First-principles data

Crystal; Symmetry; System; Functional; Result
NbRuSi; P-62m; cell parameters taken from HfRuSi; SCAN; average DOS within approximately ±0.2 eV of the Fermi level 0.894 states/eV per atom
Hf3Nb3Pt2; Pmm2; -3% axial strain in the [010] direction; vdW-DF2; "average DOS within approximately ±0.2 eV of the Fermi level 0.741 states/eV per atom; E_strained − E_unstrained 14.78 meV per atom; uniaxial stress (tension positive) -8.138 GPa"
Co4Ge; C2/c; ferromagnetic; HISS; "average DOS within approximately ±0.2 eV of the Fermi level 0.258 states/eV per atom; near-EF spin polarization -21.91 %; largest atomic spin magnetic moment 1.936 μB"
Bi2O2Te; I4/mmm; (100)-plane biaxial strain: +2.4%; DFT-PBEsol; "average DOS within approximately ±0.2 eV of the Fermi level 0.065 states/eV per atom; E_strained − E_unstrained 7.753 meV per atom; mean biaxial stress (tension positive) 2.737 GPa"